First-principles data

Formula  Space group  Functional  Remark  Total magnetic moment per atom [μB/atom]
MnS  P63/mmc  LDA (VWN)  not the ground state  0.98